First-principles data

Formula  Case  Theory  Remark  Transition level above valence band (+3/+2) [eV]  Transition level above valence band (+2/+1) [eV]
Ir_i in a-SiCN:H ([H] = 21 at.%)  mean over cells' lowest sites  DFT-r2SCAN  not checked against measurements; the glass is a bond-switching model; the guest binds to a flaw of the glass in some cells; an electronic state is unsure; inside a band  -0.21  -0.17